When Rh3Al4 in R-3m is calculated with MACE-MPA-0 (machine-learned potential), the elastic constant C44 is 72.11 GPa, the Poisson's ratio (Hill average) is 0.279, the longitudinal speed of sound in a polycrystal is 6.383 km/s, the transverse speed of sound in a polycrystal is 3.536 km/s and the elastic Debye temperature is 475.8 K.

When VMo4Ir5 in P4/mmm is calculated with PET-OMAD-S (machine-learned potential), the elastic constant C44 is 187.9 GPa, the Poisson's ratio (Hill average) is 0.277, the longitudinal speed of sound in a polycrystal is 5.624 km/s, the transverse speed of sound in a polycrystal is 3.124 km/s and the elastic Debye temperature is 426.6 K.

When MoPd3 in I4/mmm is calculated with MEAM (force field), the elastic constant C44 is 87.01 GPa and the Poisson's ratio (Hill average) is 0.371.

We ran PET-OMat-S (machine-learned potential) on CaMgAg5 in I-4m2 and found that its elastic constant C44 is 12.45 GPa, its Poisson's ratio (Hill average) is 0.371, its longitudinal speed of sound in a polycrystal is 3.506 km/s, its transverse speed of sound in a polycrystal is 1.589 km/s and its elastic Debye temperature is 195.2 K.

We ran PET-OMAD-S (machine-learned potential) on TiRh4Al5 in P4/mmm and found that its elastic constant C44 is 109.9 GPa, its Poisson's ratio (Hill average) is 0.266, its longitudinal speed of sound in a polycrystal is 6.294 km/s, its transverse speed of sound in a polycrystal is 3.553 km/s and its elastic Debye temperature is 491.8 K.

We ran EAM (force field) on Ag3Cu2 in P4mm and found that its elastic constant C44 is 55.59 GPa, its Poisson's ratio (Hill average) is 0.362, its longitudinal speed of sound in a polycrystal is 4.180 km/s, its transverse speed of sound in a polycrystal is 1.946 km/s and its elastic Debye temperature is 264.8 K.

We ran EAM (force field) on Ag2Cu3 in P4/nmm (remark: doubtful: it relaxed to a cell whose proportions differ from the given one's by over 8%) and found that its elastic constant C44 is 60.59 GPa, its Poisson's ratio (Hill average) is 0.379, its longitudinal speed of sound in a polycrystal is 4.159 km/s, its transverse speed of sound in a polycrystal is 1.833 km/s and its elastic Debye temperature is 256.2 K.

When Pb2TiSnO6 in P4/mmm is calculated with PBEsol, the elastic constant C44 is 88.41 GPa, the Poisson's ratio (Hill average) is 0.281, the longitudinal speed of sound in a polycrystal is 5.823 km/s, the transverse speed of sound in a polycrystal is 3.213 km/s, the elastic Debye temperature is 456.2 K and the hole mass (harmonic mean over directions) is 0.493 m_e.

When CoCu in R-3m is calculated with SevenNet-0 (machine-learned potential), the elastic constant C44 is 15.38 GPa and the Poisson's ratio (Hill average) is 0.409.

We ran SevenNet-0 (machine-learned potential) on Sc2Pd9Te in P4/mmm and found that its elastic constant C44 is 9.81 GPa and its Poisson's ratio (Hill average) is 0.429.

We ran PBEsol on MoMnFeAl in F-43m and found that its elastic constant C44 is 129.3 GPa, its Poisson's ratio (Hill average) is 0.282, its longitudinal speed of sound in a polycrystal is 7.269 km/s, its transverse speed of sound in a polycrystal is 4.007 km/s and its elastic Debye temperature is 577.2 K.

We ran MACE-MPA-0 (machine-learned potential) on Sc2Cu2Zn in P4/mbm and found that its elastic constant C44 is 39.50 GPa, its Poisson's ratio (Hill average) is 0.330, its longitudinal speed of sound in a polycrystal is 4.444 km/s, its transverse speed of sound in a polycrystal is 2.238 km/s and its elastic Debye temperature is 289.1 K.

When Hf4CoBi2 in I4/mcm is calculated with PET-OMat-S (machine-learned potential), the elastic constant C44 is 37.59 GPa, the Poisson's ratio (Hill average) is 0.290, the longitudinal speed of sound in a polycrystal is 3.217 km/s, the transverse speed of sound in a polycrystal is 1.750 km/s and the elastic Debye temperature is 205.0 K.

When YZrCo2 in P4/mmm is calculated with PET-OMat-S (machine-learned potential), the elastic constant C44 is 36.55 GPa, the Poisson's ratio (Hill average) is 0.311, the longitudinal speed of sound in a polycrystal is 4.843 km/s, the transverse speed of sound in a polycrystal is 2.535 km/s and the elastic Debye temperature is 324.9 K.

When TaCo6Ge6 in P6/mmm is calculated with PET-OMat-S (machine-learned potential), the elastic constant C44 is 79.34 GPa, the Poisson's ratio (Hill average) is 0.274, the longitudinal speed of sound in a polycrystal is 5.625 km/s, the transverse speed of sound in a polycrystal is 3.140 km/s and the elastic Debye temperature is 442.4 K.

We ran PET-OMat-S (machine-learned potential) on Au4Sn in I4/m and found that its elastic constant C44 is 16.36 GPa, its Poisson's ratio (Hill average) is 0.445, its longitudinal speed of sound in a polycrystal is 2.769 km/s, its transverse speed of sound in a polycrystal is 0.875 km/s and its elastic Debye temperature is 110.8 K.